Simulation summary

Crystal; Case; Method; Remark; Result
amorphous oxide with a metal composition of In:Ga:Zn = 1:3:2; "O atom (bonded to 1 In, 1 Ga and 2 Zn; 3.90 Å from the defect) at an O vacancy (charge +2; the missing O was bonded to 2 In and 1 Zn; nearest metals In at 2.2 Å, In at 2.5 Å, Zn at 2.7 Å, Ga at 3.4 Å and Ga at 3.5 Å)"; HSE06 on r²SCAN geometries; "such values missed their lab check; a learned potential made the glass; includes a lasting rearrangement of the glass"; ¹⁷O NMR quadrupolar coupling parameter C_Q -2.55 MHz
electron-attachment-induced dissociation of gaseous PBr into P⁻ and a neutral bromine atom; -; r²SCAN-D4//ωB97X-D3(BJ); not checked against measurements; 0 K thermochemical threshold energy 2.18 eV
the reaction Mo((CH3)3CN)(N(CH3)2)2* → Mo(N(CH3)2)2* + (CH3)3CN* on Mo(111); -; optB88-vdW//rev-vdW-DF2; this method puts whole depositions too far uphill; reaction energy for separately adsorbed reactants and products -0.18 eV
CH3CN adsorbed on CoSi(100) exposing both Co and Si atoms; -; optB88-vdW//rev-vdW-DF2; the same calculation in rev-vdW-DF2 missed its lab check on binding energies; "ΔG_ads (harmonic approximation, 200 °C, 10 Pa) -0.04 eV; ΔG_ads (harmonic approximation, 300 °C, 10 Pa) 0.20 eV; ΔG_ads (harmonic approximation, 400 °C, 10 Pa) 0.45 eV"
C2H5* dissociation into CH3* and CH2* on Cu(111); -; harmonic transition-state theory on RPBE//rev-vdW-DF2; -; "log10(k_f/s⁻¹) at 200 °C -4.2; log10(k_f/s⁻¹) at 300 °C -1.2; log10(k_f/s⁻¹) at 400 °C 0.9; base-10 logarithm of the per-site reverse rate constant in s⁻¹ at 300 °C and unit coverages 8.3"
amorphous oxide with a metal composition of In:Ga:Zn = 1:1:4; "O atom (bonded to 1 In and 3 Zn; 3.17 Å from the defect) at an O vacancy holding one H (charge -1; as H on metal; the missing O was bonded to 1 In, 1 Ga and 2 Zn; nearest metals Zn at 1.6 Å, In at 1.6 Å, Zn at 2.1 Å, Zn at 2.4 Å and Ga at 2.9 Å)"; HSE06 on r²SCAN geometries; "such values missed their lab check; a learned potential made the glass; it may ionize in a larger cell; metals trap two of the electrons, and in HSE06 such forms are almost never as stable as charge +1"; ¹⁷O NMR quadrupolar coupling parameter C_Q 3.15 MHz
*SiCl2N(C(CH3)(NCH3))(CH3) dissociation to *Me-amd + *SiCl2 on the Ni termination of δ-Ni2Si(100) (unit cell with b < a < c); Me-amd: N,N'-dimethylacetamidinate; r²SCAN+rVV10//rev-vdW-DF2; not checked against measurements; reaction energy for separately adsorbed reactants and products 0.07 eV
interstitial F in amorphous In-Ga oxide (In:Ga = 3:1); Fermi level at the conduction band minimum, against ½F2; HSE; "a learned potential made the glass; not checked against measurements"; std. dev. of formation energy over sites, q = -1 0.22 eV